CaCrNb₂N₄ [Cmcm]; DFT-r2SCAN; net magnetization: 0.00 μB/atom
Sc₂ZrCo [Imm2]; DFT-r2SCAN; net magnetization: 0.00 μB/atom